Simulation summary

Calculations on WRu3N4 (tungsten ruthenium nitride) in P-3m1 (lattice fixed to that of WMo3N4) with LDA yield an average DOS within approximately ±0.2 eV of the Fermi level of 0.906 states/eV per atom.
Calculations on ReSSe in P-3m1 ((0001) plane strained biaxially by +1%) with r2SCAN+D3(BJ) yield an average DOS within approximately ±0.2 eV of the Fermi level of 0.839 states/eV per atom, an E_strained − E_unstrained of 1.497 meV per atom and a mean in-plane stress (negative in compression) of 0.797 GPa.
Calculations on TiNbO4 (titanium niobium oxide) in P-4m2 with optB88-vdW yield an average DOS within approximately ±0.2 eV of the Fermi level of 0.707 states/eV per atom, a spin polarization near the Fermi level of 84.43 % and a highest spin moment of any atom of 0.485 Bohr magnetons.
Calculations on BaSrRu2O6 (barium strontium ruthenium oxide) in Amm2 ((001) plane strained biaxially by -2.4%) with PBEsol yield an average DOS within approximately ±0.2 eV of the Fermi level of 0.652 states/eV per atom, an E_strained − E_unstrained of 15.58 meV per atom and a mean in-plane stress (negative in compression) of -8.137 GPa.
Calculations on ordered TiGa0.5Al0.5 in P4/mmm (ε = +4.5% along [110], all other strain components zero) with LDA yield an average DOS within approximately ±0.2 eV of the Fermi level of 0.879 states/eV per atom and a Fermi velocity averaged over the Fermi surface of 3.338 10⁵ m/s.
With PBEsol, we obtain for Cd2PbSnS4 (cadmium lead tin sulfide) in Cmmm (lattice fixed to that of Hg2PbSnS4) an average DOS within approximately ±0.2 eV of the Fermi level of 0.178 states/eV per atom.
Calculations on NbAlPbLaO6 in F-43m (under an applied pressure of 5 GPa) with PBE yield an average DOS within approximately ±0.2 eV of the Fermi level of 0.525 states/eV per atom.
With r2SCAN, we obtain for InFeNP in Pmm2 (-3% biaxial strain in the (001) plane) (remark: doubtful) an average DOS within approximately ±0.2 eV of the Fermi level of 0.473 states/eV per atom.
Calculations on NbCrN2 (niobium chromium nitride) in P4/mmm (+1.5% strain applied along the [100] axis) with r2SCAN yield an average DOS within approximately ±0.2 eV of the Fermi level of 0.447 states/eV per atom, a Fermi velocity averaged over the Fermi surface of 5.929 10⁵ m/s, a spin polarization near the Fermi level of 14.84 % and a highest spin moment of any atom of 2.873 Bohr magnetons.
Calculations on Hf5Co4Ni in P4/mmm (+1% biaxial strain in the (001) plane) with PBE yield an average DOS within approximately ±0.2 eV of the Fermi level of 0.769 states/eV per atom, a spin polarization near the Fermi level of -0.22 % and a highest spin moment of any atom of 1.044 Bohr magnetons.
With r2SCAN, we obtain for MoRe in Pm-3m an average DOS within approximately ±0.2 eV of the Fermi level of 0.908 states/eV per atom and a Fermi velocity averaged over the Fermi surface of 6.380 10⁵ m/s.
With PBEsol, we obtain for CuMg intermetallic in Pm-3m (+1.5% [001]/[110] shear strain) an average DOS within approximately ±0.2 eV of the Fermi level of 0.290 states/eV per atom, a Fermi velocity averaged over the Fermi surface of 11.56 10⁵ m/s, an E_strained − E_unstrained of 0.622 meV per atom and a shear stress σs of 0.958 GPa.